Calculated properties

crystal	symmetry	system	functional	maximum atomic moment m$_{max}$ at a rigid cleavage opening of 0.25 Å [μB]	maximum atomic moment m$_{max}$ at a rigid cleavage opening of 0.45 Å [μB]	maximum atomic moment m$_{max}$ at a rigid cleavage opening of 0.55 Å [μB]	maximum atomic moment m$_{max}$ at a rigid cleavage opening of 0.65 Å [μB]	maximum atomic moment m$_{max}$ at a rigid cleavage opening of 0.9 Å [μB]	maximum atomic moment m$_{max}$ at a rigid cleavage opening of 1.4 Å [μB]
Co	P63/mmc	cleavage through a sheet of Mg on Co sites in the (0001) plane, 4.78 Mg per nm² or 1 per 4 primitive cells of the plane, neutral cell, cut between atomic planes 1.98 Å apart	PBEsol	1.66	1.71	1.72	1.74	1.76	1.78